{"compound": "amorphous Ta₂O₅ with 4.7 OH per 100 Å² of surface", "system": "Hf(NO3)4 adsorbed, cell footprint 1.27 nm², gas pressure set to 10 Pa", "method": "transition-state theory on rev-vdW-DF2//r2SCAN+rVV10", "remark": "not checked against measurements; one patch of a glass that a learned potential made; the slab has a lower form", "log10 of the equilibrium fractional coverage by the intact molecule, ignoring reactions (250 °C)": 0.0}